{"formula": "a free-standing (100) film of 3 cation layers cut from body-centred tetragonal (P42/mnm) GaN", "case": "indexed on a 5.5 × 5.5 × 3.2 Å cell, bare", "xc": "r²SCAN+rVV10", "remark": "not checked against measurements", "surface stress along the cell's 3.19 Å edge (positive if tensile) [N/m]": -1.47, "surface stress perpendicular to the cell's 3.19 Å edge (positive if tensile) [N/m]": -1.52, "magnitude of the shear surface stress along the cell's 3.19 Å edge [N/m]": 0.00}